Simulation summary

r2SCAN gives a randomly mixed alloy of Cu0.625Zn0.375WO4 [P2/c, monoclinic] (remark: The cell didn't keep the structure that is given, since it was strained by 5%, so its values are those of a distorted form) a mean sizes of spin moments in atomic spheres (Cu) of 0.69 μB. r2SCAN gives a randomly mixed alloy of Mn0.5Ta0.5B2 [P6/mmm, hexagonal] a mean sizes of spin moments in atomic spheres (Mn) of 3.29 μB. r2SCAN gives a randomly mixed alloy of Co2Mn0.5Nb0.5Ga [Fm-3m, cubic] a mean sizes of spin moments in atomic spheres (Co) of 0.91 μB, a mean sizes of spin moments in atomic spheres (Mn) of 3.23 μB and a mean sizes of spin moments in atomic spheres (Nb) of 0.19 μB. r²SCAN+U gives a random alloy of Fe0.5Ga1.5O3 [R-3c] a mean sizes of spin moments in atomic spheres (Fe) of 3.94 μB and a mean sizes of spin moments in atomic spheres (O) of 0.06 μB. r2SCAN gives a random alloy of Gd0.75Y0.25NbO4 [C2/c] a mean sizes of spin moments in atomic spheres (Gd) of 6.88 μB. r²SCAN+rVV10 gives a random alloy of Ge0.75V0.25S [Pnma] (remark: The cell didn't keep the structure that is given, since its atoms moved up to 1.7 Å from their sites and it was strained by 5%, so its values are those of a distorted form) a mean sizes of spin moments in atomic spheres (V) of 2.09 μB. r2SCAN predicts that a randomly mixed alloy of Rh0.25Fe0.75Ga3 [P42/mnm, tetragonal] has a mean sizes of spin moments in atomic spheres (Fe) of 0.82 μB and a mean sizes of spin moments in atomic spheres (Rh) of 0.06 μB. r2SCAN predicts that a randomly mixed alloy of La2Cu0.75Pd0.25O4 [I4/mmm, tetragonal] has a mean sizes of spin moments in atomic spheres (Cu) of 0.48 μB.